Computed values

Q: What does optB86b-vdW give for RuRh2Co (space group P4/mmm, tetragonal)?
A: The density of states within about 0.4 eV of the Fermi level is 1.274 states/eV per atom, the spin polarisation near the Fermi level is -19.28 % and the largest spin moment on one atom is 1.661 μB.

Q: What does r2SCAN+D3(BJ)-ATM give for a neutral missing Zn atom (v_Zn) in MgZn4 (space group C2/m, monoclinic) (30-atom cell)?
A: The density of states within about 0.4 eV of the Fermi level is 0.301 states/eV per atom.

Task: estimate the HSE06 result for a neutral missing Ni atom (v_Ni) in NiAl12 (space group Im-3, cubic) (52-atom cell).
Answer: density of states within about 0.4 eV of the Fermi level 0.339 states/eV per atom

Q: What does r2SCAN give for Li replacing Zn (Li_Zn) in Ti2Ir2Co2ZnIn (space group P-4m2, tetragonal) (1 in 4)?
A: The density of states within about 0.4 eV of the Fermi level is 0.416 states/eV per atom, the spin polarisation near the Fermi level is 22.92 %, the net spin moment of the cell is 4.277 μB and the largest spin moment on one atom is 1.210 μB.